{"formula": "TiSiC2", "sg": "Cm, no. 8", "case": "at the lattice parameters of HfSiC2", "xc": "TPSS", "hole effective mass mh* harmonically averaged over directions [mₑ]": 1.633}
{"formula": "Al2GaBAs4", "sg": "P-42m, no. 111", "xc": "r²SCAN+rVV10", "hole effective mass mh* harmonically averaged over directions [mₑ]": 0.209}
{"formula": "H4NF phase I", "case": "+1% biaxial strain in (0001), no Poisson relaxation", "xc": "r²SCAN", "remark": "doubtful", "hole effective mass mh* harmonically averaged over directions [mₑ]": 7.708}
{"formula": "Mg4ZnO5", "sg": "I4/mmm", "xc": "GGA-PBE", "hole effective mass mh* harmonically averaged over directions [mₑ]": 0.859}
{"formula": "ScBN2", "sg": "P3m1", "xc": "GGA-PBE", "hole effective mass mh* harmonically averaged over directions [mₑ]": 1.124}
{"formula": "HfPtS2Se2", "case": "sheet", "xc": "DFT-LDA", "hole effective mass mh* harmonically averaged over directions [mₑ]": 0.289}
{"formula": "W2MoS3Se3", "case": "sheet, +2% biaxial strain in its plane", "xc": "GFN1-xTB (tight binding)", "hole effective mass mh* harmonically averaged over directions [mₑ]": 1.323, "total energy per atom referenced to zero strain [meV/atom]": 8.861, "average in-plane stress (tensile positive) [N/m]": 2.222}
{"formula": "ordered Cd0.25Zn0.75S", "sg": "P3m1, no. 156", "case": "+3% biaxial strain in (0001), no Poisson relaxation", "xc": "GGA-PBEsol", "hole effective mass mh* harmonically averaged over directions [mₑ]": 0.495, "total energy per atom referenced to zero strain [meV/atom]": 16.74, "average of the two in-plane principal stresses (tension taken as positive) [GPa]": 4.366}
{"formula": "InScN2", "sg": "P3m1", "case": "+2% biaxial strain in the (0001) plane", "xc": "GGA-PBEsol", "hole effective mass mh* harmonically averaged over directions [mₑ]": 1.226, "total energy per atom referenced to zero strain [meV/atom]": 6.586, "average of the two in-plane principal stresses (tension taken as positive) [GPa]": 3.362}
{"formula": "ordered Hf0.75Zr0.25O2", "sg": "P1, no. 1", "xc": "r²SCAN", "hole effective mass mh* harmonically averaged over directions [mₑ]": 1.919}
{"formula": "forsterite (magnesium orthosilicate)", "sg": "Pnma, no. 62", "case": "+0.75% [100] uniaxial strain", "xc": "r²SCAN", "hole effective mass mh* harmonically averaged over directions [mₑ]": 2.178, "total energy per atom referenced to zero strain [meV/atom]": 0.256, "uniaxial stress (+ tensile, − compressive) [GPa]": 1.349}
{"formula": "LaLuSc2O6", "sg": "P4/mmm, no. 123", "xc": "r²SCAN", "remark": "doubtful", "hole effective mass mh* harmonically averaged over directions [mₑ]": 0.709}
{"formula": "α-lithium gallate", "xc": "r²SCAN", "remark": "doubtful", "hole effective mass mh* harmonically averaged over directions [mₑ]": 1.567}
{"formula": "AlBNAs", "sg": "P-6m2, no. 187", "xc": "r²SCAN+D3(BJ)-ATM", "remark": "doubtful: it relaxed to a cell whose proportions differ from the given one's by over 8%", "hole effective mass mh* harmonically averaged over directions [mₑ]": 0.163}
{"formula": "M'-type yttrium tantalate", "case": "biaxially strained by -1% in the (010) plane", "xc": "DFT-LDA", "hole effective mass mh* harmonically averaged over directions [mₑ]": 2.027}
{"formula": "Al2CS", "sg": "R3m, no. 160", "case": "biaxially strained by -2.4% in the (0001) plane", "xc": "r²SCAN+D3(BJ)", "remark": "doubtful", "hole effective mass mh* harmonically averaged over directions [mₑ]": 0.521}
{"formula": "B1 magnesium oxide", "experiment": "melting point 2852 °C (cubic)", "xc": "r²SCAN", "hole effective mass mh* harmonically averaged over directions [mₑ]": 0.895, "melting temperature [K]": 3109}
{"formula": "ZrSnO4", "sg": "Cmmm", "xc": "TASK", "hole effective mass mh* harmonically averaged over directions [mₑ]": 1.942}
{"formula": "Mg3ZnCd2S3Se3", "sg": "Cm, no. 8", "case": "+3% axial strain along [010] at fixed cross-section", "xc": "GGA-PBE", "hole effective mass mh* harmonically averaged over directions [mₑ]": 0.429, "total energy per atom referenced to zero strain [meV/atom]": 5.230, "uniaxial stress (+ tensile, − compressive) [GPa]": 2.340}
{"formula": "cesium bromide (CsBr)", "sg": "Pm-3m, no. 221", "case": "at the lattice parameters of TlBr", "xc": "optB86b-vdW", "hole effective mass mh* harmonically averaged over directions [mₑ]": 0.766}
{"formula": "CdHgZnS3", "sg": "Imm2, no. 44", "xc": "GGA-PBE", "hole effective mass mh* harmonically averaged over directions [mₑ]": 0.198}
{"formula": "SnSi5C6", "sg": "P3m1, no. 156", "case": "biaxially strained by -2.4% in the (0001) plane", "xc": "GGA-PBE", "hole effective mass mh* harmonically averaged over directions [mₑ]": 0.615, "total energy per atom referenced to zero strain [meV/atom]": 22.10, "average of the two in-plane principal stresses (tension taken as positive) [GPa]": -13.38}
{"formula": "Sn3SSe5", "sg": "R3", "case": "-0.75% biaxial strain in the (0001) plane", "xc": "PBE+D3(BJ)", "hole effective mass mh* harmonically averaged over directions [mₑ]": 0.605, "total energy per atom referenced to zero strain [meV/atom]": 1.062, "average of the two in-plane principal stresses (tension taken as positive) [GPa]": -0.903}
{"formula": "Al3PAs2", "sg": "I-4m2, no. 119", "xc": "GGA-PBE", "hole effective mass mh* harmonically averaged over directions [mₑ]": 0.267, "G_VRH [GPa]": 42.13, "Young's modulus E in the Hill approximation [GPa]": 105.8, "single-crystal elastic constant C11 [GPa]": 136.5, "single-crystal elastic constant C12 [GPa]": 27.63}
{"formula": "PbF2", "sg": "P212121", "xc": "GGA-PBEsol", "remark": "doubtful", "hole effective mass mh* harmonically averaged over directions [mₑ]": 2.996}
{"formula": "ordered Sn0.5Ge0.5S2", "sg": "I-4, no. 82", "case": "+1.6% [100] uniaxial strain", "xc": "GGA-PBEsol", "hole effective mass mh* harmonically averaged over directions [mₑ]": 0.574, "total energy per atom referenced to zero strain [meV/atom]": 0.183, "uniaxial stress (+ tensile, − compressive) [GPa]": 0.228}
{"formula": "calcium nitride fluoride (Ca2NF)", "sg": "P-3m1, no. 164", "xc": "GGA-PBE", "remark": "doubtful", "hole effective mass mh* harmonically averaged over directions [mₑ]": 1.355}
{"formula": "ordered InAl0.5Ga0.5Te3", "sg": "P1, no. 1", "xc": "GGA-PBE", "hole effective mass mh* harmonically averaged over directions [mₑ]": 0.318}
{"formula": "SiWO5", "sg": "I4mm, no. 107", "case": "pressure: 6 GPa", "xc": "PBE+D3(BJ)+SOC", "remark": "doubtful", "hole effective mass mh* harmonically averaged over directions [mₑ]": 1.407}
{"formula": "ordered InSe0.75S0.25", "sg": "P3m1, no. 156", "xc": "rVV10", "hole effective mass mh* harmonically averaged over directions [mₑ]": 0.121}
{"formula": "GeSc2SeTe3", "sg": "Imm2, no. 44", "xc": "GGA-PBE", "hole effective mass mh* harmonically averaged over directions [mₑ]": 0.402}
{"formula": "ordered W0.75Mo0.25S2", "sg": "P-6m2, no. 187", "xc": "PBE+D3(BJ)", "hole effective mass mh* harmonically averaged over directions [mₑ]": 0.674}